| Formula | System | Theory | Remark | Result |
|---|---|---|---|---|
| perovskite CaTiO3 with 2 Y substituting for Ca and 1 Ca vacancy per 8 formula units | lowest arrangement found, stress-free, space group Pm | DFT (PBEsol) | not checked against measurements | lowest optical phonon frequency at q = 0 (39-atom cell, no non-analytic correction) 78 cm⁻¹; highest zone-centre optical phonon frequency in the 39-atom cell without LO-TO splitting 806 cm⁻¹ |
| rocksalt MgO | (001) film clamped to the lattice of NbN, space group I4/mmm | DFT (PBEsol) | not checked against measurements | lowest optical phonon frequency at q = 0 (16-atom cell, no non-analytic correction) 212 cm⁻¹; highest zone-centre optical phonon frequency in the 16-atom cell without LO-TO splitting 568 cm⁻¹ |
| anatase TiO2 with 1 In for Ti and 1 interstitial Li in 8 formula units | lowest arrangement found, stress-free, space group Cm | DFT (PBEsol) | not checked against measurements | lowest optical phonon frequency at q = 0 (25-atom cell, no non-analytic correction) 31 cm⁻¹; highest zone-centre optical phonon frequency in the 25-atom cell without LO-TO splitting 792 cm⁻¹ |
| rutile TiO2/GeO2 (100) superlattice | 3 and 3 cation planes in turn, stress-free, space group P2/m | DFT (PBEsol) | not checked against measurements | lowest optical phonon frequency at q = 0 (36-atom cell, no non-analytic correction) 72 cm⁻¹; highest zone-centre optical phonon frequency in the 36-atom cell without LO-TO splitting 802 cm⁻¹ |
| anatase-type TiO2 with Sn occupying 1 of the Ti sites in 8 formula units | (101) film at -2% biaxial strain, space group Cm | DFT (PBEsol) | not checked against measurements | lowest optical phonon frequency at q = 0 (24-atom cell, no non-analytic correction) 53 cm⁻¹; highest zone-centre optical phonon frequency in the 24-atom cell without LO-TO splitting 827 cm⁻¹ |
| SrTiO3–LaScO3 perovskite superlattice with (110) orientation | 1 and 1 cation planes in turn, stress-free, space group P21 | DFT (PBEsol) | not checked against measurements | lowest optical phonon frequency at q = 0 (40-atom cell, no non-analytic correction) 63 cm⁻¹; highest zone-centre optical phonon frequency in the 40-atom cell without LO-TO splitting 749 cm⁻¹ |
| rutile TiO2 with 2 Sc for Ti and 2 Cl for O in 8 formula units | lowest arrangement found, stress-free, space group Imma | DFT (PBEsol) | not checked against measurements; its symmetry isn't settled | lowest optical phonon frequency at q = 0 (24-atom cell, no non-analytic correction) 13 cm⁻¹; highest zone-centre optical phonon frequency in the 24-atom cell without LO-TO splitting 763 cm⁻¹ |
| perovskite modification of CaZrO3 | (111) film at +2% biaxial strain, space group P21/c | DFT (PBEsol) | not checked against measurements | lowest optical phonon frequency at q = 0 (20-atom cell, no non-analytic correction) 80 cm⁻¹; highest zone-centre optical phonon frequency in the 20-atom cell without LO-TO splitting 747 cm⁻¹ |